Simulation summary

formula  system  theory  remark  result
interstitial Cl in amorphous In-Zn oxide (In:Zn = 1:3)  at a site where it rests at charge -1 as a chloride ion, with Cl bonded to Zn at 2.26 Å, Zn at 2.62 Å, Zn at 2.79 Å, In at 2.83 Å, Fermi level at the conduction band minimum, against ½Cl2  DD-PBE0  a learned potential made the glass; not checked against measurements; one site in one model; includes a lasting rearrangement of the glass  E^f (q = -1) -0.41 eV
O-O dimer formed by self-trapped holes (peroxide, defect charge +2) in an amorphous oxide with cation ratio In:Ga:Zn = 5:1:6  mean over sites at the top of the valence band, Fermi level at the conduction band minimum, against the perfect film  HSE06 hybrid DFT  a learned potential made the glass; not checked against measurements, and a related check on crystals missed  E^f (q = +2) 2.81 eV
Cl interstitial in amorphous In-Ga-O (In:Ga = 1:2)  mean over sites, Fermi level at the conduction band minimum, against ½Cl2  HISS  a learned potential made the glass; not checked against measurements  E^f (q = -1) -0.92 eV
N-doped amorphous In-Zn-O (one N_O, In:Zn = 1:1)  mean over sites, Fermi level at the conduction band minimum, against ½N2 and ½O2  r2SCAN meta-GGA  a learned potential made the glass; not checked against measurements, and a related check on crystals missed; a single hole may be bound too weakly  E^f (q = 0) 4.60 eV
SiHCl2 adsorbed on Si-terminated TiSi(210) (axes b < c < a)  -  r²SCAN+rVV10//rev-vdW-DF2  the same calculation in rev-vdW-DF2 missed its lab check  ΔE_form with HCl, SiH4 and H2 gases as the energy reference -3.01 eV
NH2NH* on O-precovered Ru(0001), 5.9 O nm⁻²  1.02 nm² cell  RPBE//rev-vdW-DF2  the same calculation in rev-vdW-DF2 missed its lab check on clean surfaces  E_form using NH3 gas and H2 gas as references 1.25 eV; adsorption energy relative to that on the clean surface (positive = destabilized) 0.16 eV
TiCpCl2 adsorbed on Si-terminated C54-TiSi2(111) precovered with 18.4 Si per nm²  1.36 nm² cell  rev-vdW-DF2  this method missed its lab check on clean surfaces; the surface itself rearranges; the layer rearranges into a lower form than its reference; an adsorbed state may be short-lived; the layer is metastable  formation energy relative to Ti(s), CH4(g), HCl(g) and H2(g) 0.31 eV; adsorption energy relative to that on the clean surface (positive = destabilized) -0.95 eV
interstitial O in amorphous In-Ga-Zn oxide (In:Ga:Zn = 3:1:2)  at a site where it rests at charge 0 as a peroxide ion, with O bonded to Ga at 1.92 Å, Zn at 1.98 Å, and O bonded to Ga at 2.02 Å, Ga at 2.09 Å, Fermi level at the conduction band minimum, against ½O2  HSE06 hybrid DFT  a learned potential made the glass; not checked against measurements, and a related check on crystals missed; a single hole may be bound too weakly; one site in one model  E^f (q = -1) 1.09 eV
SiH2Cl adsorbate on Si-terminated RhSi(011) with the MnP structure (lattice axes b < a < c)  -  optB88-vdW//rev-vdW-DF2  the same calculation in rev-vdW-DF2 missed its lab check; some starts fell apart, so it may be short-lived  ΔE_form with SiH4, HCl and H2 gases as the energy reference -2.09 eV
O interstitial in amorphous In-Zn-O (In:Zn = 2:1)  at a site where it rests at charge 0 as a peroxide ion, with O bonded to Zn at 2.08 Å, In at 2.18 Å, In at 2.44 Å, and O bonded to In at 2.26 Å, In at 2.27 Å, Fermi level at the conduction band minimum, against ½O2  HISS  a learned potential made the glass; not checked against measurements, and a related check on crystals missed; one site in one model  E^f (q = 0) 1.18 eV
OH adsorbed on Mo(110) precovered with 8.9 Cl per nm²  1.12 nm² cell  r²SCAN+rVV10//rev-vdW-DF2  the same calculation in rev-vdW-DF2 missed its lab check on clean surfaces; the layer rearranges into a higher form than its reference, and a lower one may exist  E_form using H2O gas and H2 gas as references -0.86 eV; adsorption energy relative to that on the clean surface (positive = destabilized) 0.70 eV
interstitial O in amorphous In-Ga-Zn oxide (In:Ga:Zn = 1:2:1)  at a site where it rests at charge 0 as a peroxide ion, with O bonded to Ga at 1.93 Å, Zn at 2.11 Å, and O bonded to Ga at 1.93 Å, In at 2.23 Å, Fermi level at the conduction band minimum, against ½O2  DD-PBE0  a learned potential made the glass; not checked against measurements, and a related check on crystals missed; a single hole may be bound too weakly; one site in one model  E^f (q = -1) -0.27 eV
iPr-amd adsorbed on Al/Co-terminated CoAl(110)  iPr-amd: N,N'-diisopropylacetamidinate  r²SCAN+rVV10//rev-vdW-DF2  the same calculation in rev-vdW-DF2 missed its lab check; the slab's lower magnetic state isn't used  ΔE_form with CH4, NH3 and H2 gases as the energy reference 5.81 eV
Al(CH3)2Cl2 on the γ-TiAl(110) surface terminated by Al  -  optB88-vdW//rev-vdW-DF2  the same calculation in rev-vdW-DF2 missed its lab check; some starts fell apart, so it may be short-lived  formation energy relative to Al(s), CH4(g), HCl(g) and H2(g) -2.88 eV
O-site F dopant in low-density a-InGaZnO4 (5.24 g/cc)  at an O site originally bonded to Ga at 1.86 Å, Ga at 1.90 Å, Zn at 2.03 Å, Zn at 2.27 Å, Fermi level at the conduction band minimum, against ½F2 and ½O2  HSE06 (relaxed in HSE06)  a learned potential made the glass; not checked against measurements; one site in one model  E^f (q = +1) -0.10 eV
CHCHCCH adsorbed on Ni/Si-terminated NiSi(010) (axes b < a < c)  -  r²SCAN+rVV10//rev-vdW-DF2  the same calculation in rev-vdW-DF2 missed its lab check  E_form using CH4 gas and H2 gas as references 4.30 eV
interstitial O in amorphous In-Ga-Zn oxide (In:Ga:Zn = 2:1:1)  at a site where it rests at charge 0 as a peroxide ion, with O bonded to Ga at 2.05 Å, In at 2.49 Å, In at 2.60 Å, and O bonded to In at 2.15 Å, In at 2.21 Å, Fermi level at the conduction band minimum, against ½O2  HSE06 hybrid DFT  a learned potential made the glass; not checked against measurements, and a related check on crystals missed; one site in one model  E^f (q = -2) -0.70 eV
CH3CH2CH2 on the Al/Rh-terminated (110) surface of RhAl  -  r²SCAN+rVV10//rev-vdW-DF2  the same calculation in rev-vdW-DF2 missed its lab check  E_form using CH4 gas and H2 gas as references 1.89 eV
CH2CNHC/Rh(111) adsorption system  -  optB88-vdW//rev-vdW-DF2  the same calculation in rev-vdW-DF2 missed its lab check  ΔE_form with CH4, NH3 and H2 gases as the energy reference 3.85 eV
flake-C10 adsorbed on Ir(211)  flake-C10: two fused rings of six bare carbon atoms  optB88-vdW//rev-vdW-DF2  the same calculation in rev-vdW-DF2 missed its lab check  E_form using CH4 gas and H2 gas as references 16.06 eV
cyclo[CH(Si)CHCHCHCH] on the Si termination of IrSi(011) (axis setting b < a < c)  -  r²SCAN+rVV10//rev-vdW-DF2  the same calculation in rev-vdW-DF2 missed its lab check  ΔE_form with SiH4, CH4 and H2 gases as the energy reference 4.73 eV
F on O's site in amorphous In-Ga oxide (In:Ga = 1:5)  at an O site originally bonded to Ga at 1.85 Å, Ga at 1.85 Å, Ga at 1.89 Å, Fermi level at the conduction band minimum, against ½F2 and ½O2  r2SCAN meta-GGA  a learned potential made the glass; not checked against measurements; one site in one model; the ion has left its site, so it's more like an interstitial near a neutral vacancy  E^f (q = -1) 0.90 eV
Ru(CH3C(CH2)C(CH2)CH2)(CO)3 adsorbed on Ru/Si-terminated CsCl-type RuSi(110)  -  RPBE//rev-vdW-DF2  the same calculation in rev-vdW-DF2 missed its lab check  formation energy relative to Ru(s), CH4(g), H2O(g) and H2(g) 13.10 eV
CH2NCH2* on the Mo/N-terminated β-Mo2N(001) surface  -  optB88-vdW//rev-vdW-DF2  the same calculation in rev-vdW-DF2 missed its lab check; the program warned about an electronic state  ΔE_form with CH4, NH3 and H2 gases as the energy reference 0.94 eV
an O vacancy holding one H in amorphous In-Ga-Zn oxide (In:Ga:Zn = 10:1:1)  mean over sites, Fermi level at the conduction band minimum, against ½O2 and ½H2  r2SCAN meta-GGA  a learned potential made the glass; not checked against measurements  E^f (q = +1) 2.75 eV
AlH(acac) adsorbed on Al-terminated RuAl(100)  acac: acetylacetonate  rev-vdW-DF2  this method missed its lab check  formation energy relative to Al(s), CH4(g), H2O(g) and H2(g) 1.76 eV
CH2CNCH2/Cu(111) adsorption system  -  r²SCAN+rVV10//rev-vdW-DF2  the same calculation in rev-vdW-DF2 missed its lab check  ΔE_form with CH4, NH3 and H2 gases as the energy reference 5.10 eV
C at an interstitial site near the interface between (1-100)-oriented 4H-SiC and its SiO2 overlayer  0.9 Å into the 4H-SiC from interface 1, bonded to 3 C at charge +2, bonded to 3 C + 1 Si at charge -4, Fermi level at the VBM of 4H-SiC, against graphite  r2SCAN meta-GGA  one site in one model; includes a wider rearrangement of the stack; the defect moves or rebonds away from this site; not converged with the cell's size; an unsure charge correction; not checked against measurements  defect formation energy E_f for q = -2 6.60 eV; defect formation energy E_f for q = -3 8.87 eV; defect formation energy E_f for q = -4 11.65 eV
vacant O site near the boundary between non-crystalline Al2O3 and non-crystalline SiO2  2.1 Å into the amorphous Al2O3 from interface 1, at a site bonded to 3 Al, Fermi level at the VBM of amorphous Al2O3, against O2 molecules  HISS  one site in one model; not checked against measurements  defect formation energy E_f for q = +1 2.68 eV; defect formation energy E_f for q = 0 6.88 eV
Cl on O's site in amorphous Ga-Zn oxide (Ga:Zn = 1:1)  at an O site originally bonded to Ga at 1.84 Å, Ga at 1.89 Å, Zn at 1.91 Å, Fermi level at the conduction band minimum, against ½Cl2 and ½O2  HSE06 (relaxed in HSE06)  a learned potential made the glass; not checked against measurements; one site in one model; includes a lasting rearrangement of the glass  E^f (q = -1) 2.35 eV
fluorine substituting for oxygen in amorphous indium gallium zinc oxide (In:Ga:Zn = 2:3:1)  at an O site originally bonded to Ga at 1.91 Å, Zn at 1.95 Å, Zn at 1.98 Å, In at 2.20 Å, Fermi level at the conduction band minimum, against ½F2 and ½O2  DD-PBE0  a learned potential made the glass; not checked against measurements; one site in one model; a lower form of another sort isn't counted  E^f (q = +1) 0.61 eV
interstitial oxygen in amorphous indium gallium zinc oxide (In:Ga:Zn = 1:3:2)  at a site where it rests at charge 0 as a peroxide ion, with O bonded to Ga at 1.87 Å, Zn at 2.05 Å, and O bonded to Zn at 2.07 Å, In at 2.14 Å, Fermi level at the conduction band minimum, against ½O2  DD-PBE0  a learned potential made the glass; not checked against measurements, and a related check on crystals missed; one site in one model  E^f (q = 0) 1.05 eV; E^f (q = -2) -2.26 eV